First-principles data

[DD-r²SCAN] rhombohedral LAO, Sr_La-Hf_Al associate, minimum-energy configuration at every charge state (remark: rough, as the host's stress is far from linear; not checked against measurements): pressure coefficient of the transition level's height above the valence band (+2/+1) = -8 meV/GPa, pressure coefficient of the transition level's depth below the conduction band (+2/+1) = -1 meV/GPa
[DD-r²SCAN] quartz (silicon dioxide) (P3221, no. 154), N_O-Mg_Si associate, minimum-energy configuration at every charge state (remark: depends on the cell's size; not checked against measurements): pressure coefficient of the transition level's height above the valence band (+2/+1) = -115 meV/GPa, pressure coefficient of the transition level's depth below the conduction band (+2/+1) = 244 meV/GPa